Computed values

We ran HSE06 on a substitutional manganese dopant in diamond (C) (defect charge of -1) (remark: from a small supercell, whose images affect the defect strongly) and found that its distance from Mn to C (the 4 nearest C) is 1.74 Å and its stretching force constant between Mn and C (the 4 nearest C) is 29.3 eV/Å².